| Compound | Space group | Case | Functional | Remark | Mo 3d ΔBE (initial state, defective minus perfect crystal, 2-atom average at 2.4 Å from the defect center) [eV] | S 2p initial-state CLS (binding-energy scale, perfect-crystal reference) of one atom at a distance of 2.4 Å from the defect centre [eV] | S 2p ΔBE (initial state, defective minus perfect crystal, 2-atom average at 2.6 Å from the defect center) [eV] | S 2p ΔBE (initial state, defective minus perfect crystal, 2-atom average at 3.2 Å from the defect center) [eV] | Mo 3d ΔBE (initial state, defective minus perfect crystal, 2-atom average at 3.3 Å from the defect center) [eV] | S 2p ΔBE (initial state, defective minus perfect crystal, 2-atom average at 3.4 Å from the defect center) [eV] |
|---|---|---|---|---|---|---|---|---|---|---|
| 2H-moly disulfide | P6₃/mmc, #194 | W_Mo-N_S pair, 2H stacking, cell parameters taken from experiment, defect charge -1 | r2SCAN | such values missed their lab check, which had only other elements | -0.42 | -0.56 | -0.47 | -0.42 | -0.40 | -0.49 |